Calculated properties

Al(CH3)2Br adsorbate on Mo(321); r²SCAN+rVV10//rev-vdW-DF2 (remark: the same calculation in rev-vdW-DF2 missed its lab check on binding energies; some starts fell apart, so it may be short-lived); harmonic ΔG_ads at 200 °C, 10 Pa: -1.86 eV; harmonic ΔG_ads at 300 °C, 10 Pa: -1.57 eV; harmonic ΔG_ads at 400 °C, 10 Pa: -1.28 eV
SiHCl3 adsorbate on Ru(0001); r²SCAN+rVV10//rev-vdW-DF2 (remark: the same calculation in rev-vdW-DF2 missed its lab check on binding energies; some starts fell apart, so it may be short-lived); harmonic ΔG_ads at 200 °C, 10 Pa: 0.39 eV; harmonic ΔG_ads at 300 °C, 10 Pa: 0.63 eV; harmonic ΔG_ads at 400 °C, 10 Pa: 0.87 eV
CH2CHCCH surface species on tetragonal MoSi2(110) with Mo and Si in the outermost layer; rev-vdW-DF2 (remark: this method missed its lab check on binding energies); harmonic ΔG_ads at 200 °C, 10 Pa: -1.86 eV; harmonic ΔG_ads at 300 °C, 10 Pa: -1.54 eV; harmonic ΔG_ads at 400 °C, 10 Pa: -1.22 eV